First-principles data

Calculations on Tl₂Cu₂SnSe₄ (thallium copper tin selenide) (No. 42) with GGA-PBEsol (remark: without LO-TO splitting) yield a top zone-centre optical mode of 231 cm^-1. Calculations on a (001) slab of Ir-Ni compound IrNi (No. 141) (d_slab = 7.5 Å) with r2SCAN+rVV10 yield a computed bandgap of 0.00 eV. Calculations on fluorite NpO₂ with PBEsol+U yield a highest spin magnetic moment among all atomic sites of 3.086 μB. Calculations on the neutral I vacancy (V_I) in a sheet of CoITe (36-atom host supercell, chemical potentials taken from the elemental phases) with GGA-PBEsol yield an E_form of 1.75 eV. Calculations on the Y-Ag-Al compound YAg₂Al (No. 225) with GGA-PBEsol yield a formation energy per atom of -0.37 eV per atom. Calculations on a neutral In vacancy in Sr3Pd7In2 (C2/m) (36-atom cell, from the pure elements) with GGA-PBEsol yield an E_form of 1.56 eV. With PET-OMat-S (machine-learned potential), we obtain for the Co-Pt compound Co₄Pt₃ (No. 139) an average volume per atom of 13.1 Å³ per atom. Calculations on the ordered Ba₀.₅Ca₁.₅Ge(110) surface (No. 26) (d_slab = 4.3 Å) with HSE yield an ionization energy of 2.16 eV. With HSE, we obtain for AlAsGa₂Sb₂ (No. 1) an onset energy of strong light absorption (abs. coeff. 10/μm) of 2.078 eV, a R(589 nm) of 37.27 %, an optical constant n at 589 nm of 4.069, an optical extinction coefficient at a wavelength of 589 nm of 0.501, an optical constant n at 193 nm of 1.122 and an optical extinction coefficient at a wavelength of 193 nm of 2.648. Calculations on Ba₃WO₆ (barium tungsten oxide) (No. 12) with r²SCAN yield a formation energy per atom of -2.91 eV per atom. With HISS, we obtain for the (001) surface of ZrAg4 (Immm) (14.5 Å film) a density of states within about 0.2 eV of the Fermi energy of 0.385 states/eV per atom. With HSE, we obtain for P replacing Te (P_Te) in MnZn₃Te₄ (manganese zinc telluride) (No. 111) (1 out of 16) (remark: doubtful: the moment doesn't fit the electron count, so bands are partly filled on this k-mesh) a computed maximum gap around the Fermi energy of 2.079 eV, a computed occupied-unoccupied gap of 0.000 eV, a total spin moment per cell of 0.761 μB and a highest spin magnetic moment among all atomic sites of 4.410 μB. With r²SCAN, we obtain for MgSc₂SnO₆ (magnesium scandium tin oxide) (No. 146) a lattice parameter a of 5.294 angstrom and a unit cell dimension c of 14.20 angstrom. Calculations on Ca replacing Y (Ca_Y) in M'-O₄TaY (1 out of 4) with r²SCAN yield a total spin moment per cell of 0.955 μB and a highest spin magnetic moment among all atomic sites of 0.072 μB. Calculations on a neutral As interstitial in In2AlPAs2 (P1) (24-atom cell) with HSE (remark: doubtful) yield a total spin moment per cell of 0.000 μB and a highest spin magnetic moment among all atomic sites of 0.000 μB. Calculations on the Ti-Ta-Ni-Al compound TiTa₂NiAl₈ (No. 69) with SevenNet-0 (machine-learned potential) yield an average volume per atom of 15.5 Å³ per atom. Calculations on the neutral Sc vacancy (V_Sc) (site 1 of 4) in ordered Sc₀.₆₂₅Al₀.₃₇₅N (No. 99) (periodic cell with 32 atoms) with rSCAN (remark: doubtful: the moment doesn't fit the electron count, so bands are partly filled on this k-mesh) yield a total spin moment per cell of 1.188 μB and a highest spin magnetic moment among all atomic sites of 0.139 μB. Calculations on TiNb2Ga2 (P4/mbm) with optB88-vdW yield a density of states within about 0.2 eV of the Fermi energy of 0.806 states/eV per atom. Calculations on a neutral Ir-on-In antisite defect (Ir_In) in Sr₂Ir₂InSi (strontium iridium indium silicide) (No. 99) (periodic cell with 24 atoms) with GGA-PBEsol (remark: doubtful: the average over energy may be far from the value at the Fermi level itself, and can even change the other way) yield a density of states within about 0.4 eV of the Fermi energy of 0.464 states/eV per atom. Calculations on Cu₄Se₇Si₂TeZn₂ (No. 1) with GGA-PBEsol yield an average volume per atom of 21.4 Å³ per atom. With PET-MAD-S 1.6 (machine-learned potential), we obtain for Y₃ScBiTe₃ (yttrium scandium bismuth telluride) (No. 38) an average volume per atom of 28.9 Å³ per atom. Calculations on As replacing S (As_S) (next to 1 Ti and 2 Zr) in a sheet of ordered Zr₀.₇₅Ti₀.₂₅S₂ (1 out of 24) with GGA-PBEsol yield a WF of 6.16 eV. Calculations on a (101) slab of Cr₂B (chromium boride) (No. 140) (d_slab = 11.4 Å) with HSE yield a density of states within about 0.2 eV of the Fermi energy of 0.490 states/eV per atom. Calculations on a neutral Mg-on-Pt antisite defect (Mg_Pt) in Al₂MgPdPt₂Zr₃ (No. 8) (periodic cell with 27 atoms) with GGA-PBEsol yield a density of states within about 0.4 eV of the Fermi energy of 0.562 states/eV per atom. Calculations on the FGaMoO₄(100) surface (No. 129) (d_slab = 16.9 Å) with r²SCAN yield an ionization energy of 8.35 eV. Calculations on Sr₂HgP₂ (strontium mercury phosphide) (No. 36) with HSE yield a computed maximum gap around the Fermi energy of 1.041 eV and a computed occupied-unoccupied gap of 1.041 eV. Calculations on ordered Zr₂Ge₀.₅Si₀.₅ (No. 124) with HSE yield a density of states within about 0.4 eV of the Fermi energy of 0.362 states/eV per atom. Calculations on a neutral Al vacancy (next to 4 N) in Ga4Al4N5As3 (Cm) (32-atom cell) with GGA-PBEsol yield a maximum atomic displacement in the host lattice of 2.426 angstrom. With HSE, we obtain for a neutral Pt-on-Sn antisite defect (Pt_Sn) (next to 4 S and 2 Se) in PtS₃SeSn (No. 12) (periodic cell with 48 atoms) a mean outward relaxation of the nearest neighbours around the defect of -0.177 angstrom and a maximum atomic displacement in the host lattice of 0.187 angstrom. With r2SCAN+D3(BJ), we obtain for S₂SiSnTe₂ (No. 4) a median of the energy distribution of optical transitions of 4.908 eV and an enthalpy of mixing ΔH_mix from the P21/c end members SiSTe and SnSTe of -0.305 meV atom⁻¹. With r²SCAN, we obtain for a (100) slab of RbZnInAs₂ (rubidium zinc indium arsenide) (No. 12) (d_slab = 6.7 Å) a specific surface energy of 0.37 J m-2. Calculations on a (100) slab of Mo-Al compound Mo₃Al₈ (No. 12) (d_slab = 9.0 Å) with LDA yield a WF of 4.27 eV.